Si2N2O (Cmc21), vacancy of N next to a vacancy of Si | r2SCAN (remark: v_N–v_Si(-1) can rearrange into a lower defect; v_N–v_Si can rearrange into a lower defect) | acceptor ionization energy (0/-) 1.33 eV
rutile GeO2 (P42/mnm), pair made of silicon at the germanium position and a germanium monovacancy | PBE0 (remark: Si_Ge–v_Ge can rearrange into a lower defect) | (2-/3-) charge transition level above the VBM 2.10 eV
BiBO3 (P21/c), interstitial oxygen | r2SCAN with HSE06 band edges (remark: further charges may be stable) | (-/2-) charge transition level above the VBM 1.31 eV | (-/2-) charge transition level below the CBM 3.12 eV
scheelite ScVO4, interstitial vanadium | HSE06 (remark: further charges may be stable) | (5+/3+) charge transition level above the VBM 1.54 eV | (5+/3+) charge transition level below the CBM 2.44 eV | (3+/2+) charge transition level above the VBM 2.19 eV | (3+/2+) charge transition level below the CBM 1.79 eV | (2+/+) charge transition level above the VBM 2.26 eV | (2+/+) charge transition level below the CBM 1.71 eV
Na2Ga2GeO6 (C2/m), antisite gallium on the germanium sublattice | r2SCAN with HSE06 band edges (remark: further charges may be stable) | acceptor ionization energy (0/-) 1.47 eV | (0/-) charge transition level below the CBM 3.68 eV
ordered Ga0.5Al0.5Te (P-6m2), tellurium monovacancy, site 2i at 2/3 1/3 0.14 | DD-RSH-CAM | acceptor ionization energy (0/-) 0.79 eV | (0/-) charge transition level below the CBM 0.64 eV | (-/2-) charge transition level above the VBM 1.09 eV | (-/2-) charge transition level below the CBM 0.34 eV
layered perovskite Sr2TiO4, niobium at the titanium position | HSE06 | (+/0) charge transition level above the VBM 3.52 eV | donor ionization energy (+/0) 0.00 eV
Bi2(SO4)(TeO3)2 (C2/c), chlorine at the oxygen position, site 8f at 0.2 0.27 0.62 | HSE06 (remark: further charges may be stable) | (+/0) charge transition level above the VBM 3.14 eV | donor ionization energy (+/0) 1.80 eV | acceptor ionization energy (0/-) 3.38 eV | (0/-) charge transition level below the CBM 1.56 eV
wurtzite AlN (P63mc), aluminum–nitrogen divacancy | r2SCAN | (3+/2+) charge transition level above the VBM -0.24 eV | (2+/+) charge transition level above the VBM 0.69 eV | (+/0) charge transition level above the VBM 1.21 eV | acceptor ionization energy (0/-) 1.72 eV | (-/2-) charge transition level above the VBM 2.03 eV
In2TeSe2 (I41md), indium monovacancy | HSE06 | (+/-) charge transition level above the VBM 0.95 eV | (+/-) charge transition level below the CBM 1.25 eV | (-/3-) charge transition level above the VBM 1.92 eV | (-/3-) charge transition level below the CBM 0.29 eV
Te4O9 (R-3), S on O's site, site 18f at 0.03 0.18 0.9 | r2SCAN+rVV10 with HSE06 band edges (remark: further charges may be stable) | (4+/0) charge transition level above the VBM 1.31 eV | (4+/0) charge transition level below the CBM 2.26 eV
Sc3InS6 (R3), zirconium at the scandium position, site 3a at 0 0 0.2 | r2SCAN with HSE06 band edges | (+/0) charge transition level above the VBM 2.33 eV | donor ionization energy (+/0) 0.07 eV
AgIn2SbTe2 (Cmc21), Dy on Ag's site | HSE06 (remark: further charges may be stable; 4f levels left out) | (2+/0) charge transition level above the VBM 0.42 eV | (2+/0) charge transition level below the CBM 0.05 eV
BaAl(BO3)F2 (P-62c), hydrogen interstitial | HSE06 | (+/-) charge transition level above the VBM 4.90 eV | (+/-) charge transition level below the CBM 3.40 eV
WO(P2O7) (C2/m), chlorine at the oxygen position, site 4i at 0.01 0 0.76 | HSE06 (remark: further charges may be stable) | (+/0) charge transition level above the VBM 2.70 eV | donor ionization energy (+/0) 0.89 eV
Zn2TaN3 (Cmc21), interstitial N | r2SCAN with HSE06 band edges | (2+/+) charge transition level above the VBM 0.54 eV | (2+/+) charge transition level below the CBM 2.95 eV | (+/0) charge transition level above the VBM 1.38 eV | donor ionization energy (+/0) 2.11 eV | acceptor ionization energy (0/-) 2.26 eV | (0/-) charge transition level below the CBM 1.24 eV
Ca2Ge3O8 (C2/m), antisite calcium on the germanium sublattice, site 4h at 0 0.26 0.5 | DD-RSH-CAM (remark: further charges may be stable) | (-/2-) charge transition level above the VBM 2.85 eV | (-/2-) charge transition level below the CBM 4.01 eV
15R-ZnS, sulfur monovacancy, site 3a at 0 0 0.58 | r2SCAN with HSE06 band edges | (2+/0) charge transition level above the VBM 1.58 eV | (2+/0) charge transition level below the CBM 1.84 eV | acceptor ionization energy (0/-) 2.97 eV | (0/-) charge transition level below the CBM 0.45 eV | (-/2-) charge transition level above the VBM 2.98 eV | (-/2-) charge transition level below the CBM 0.44 eV
hexagonal GaN, pair made of carbon at the nitrogen position and sulfur at the nitrogen position | r2SCAN | (+/0) charge transition level above the VBM 0.12 eV
CuGa2AsSe2 (I-4m2), silicon at the gallium position | HSE06 | (+/0) charge transition level above the VBM 0.89 eV | donor ionization energy (+/0) 0.00 eV
AgCd2GaSe4 (I-42m), magnesium at the gallium position | r2SCAN+rVV10 with HSE06 band edges (remark: further charges may be stable) | acceptor ionization energy (0/-) 0.32 eV | (0/-) charge transition level below the CBM 1.13 eV
Li2HfO3 (C2/c), carbon at the oxygen position, site 8f at 0.23 0.42 0.51 | HSE06 (remark: further charges may be stable) | (4+/0) charge transition level above the VBM 2.88 eV | (4+/0) charge transition level below the CBM 3.14 eV | acceptor ionization energy (0/-) 3.37 eV | (0/-) charge transition level below the CBM 2.65 eV | (-/2-) charge transition level above the VBM 3.63 eV | (-/2-) charge transition level below the CBM 2.39 eV
LiGeBO4 (I-4), antisite germanium on the lithium sublattice | HSE06 (remark: further charges may be stable) | (3+/+) charge transition level above the VBM 2.18 eV | (3+/+) charge transition level below the CBM 4.61 eV | (+/-) charge transition level above the VBM 4.84 eV | (+/-) charge transition level below the CBM 1.95 eV
rock-salt MgSe (Fm-3m), O on Se's site | DD-RSH-CAM | (2+/0) charge transition level above the VBM 0.26 eV | (2+/0) charge transition level below the CBM 2.83 eV